Simulation summary

| crystal | space group | case | theory | remark | ⁶⁷Zn principal hyperfine coupling constant (smallest in magnitude) [MHz] | principal component of A(⁶⁷Zn) with the second-largest absolute value [MHz] | ⁶⁷Zn HFC tensor eigenvalue of greatest magnitude [MHz] |
|---|---|---|---|---|---|---|---|
| InGaZnO4 (indium gallium zinc oxide) | P2/m | gallium-site tungsten, Ga and Zn ordered in rows, charge +2, spin 1/2, about Cs symmetry, nucleus: Zn with 4 O at 1.92 to 2.06 Å, 3.3 Å from the atom with the most spin, mean of 2 alike | HSE06 | sensitive to the k-mesh; the isotropic part lacks core polarization | 1.15 | 1.23 | 1.53 |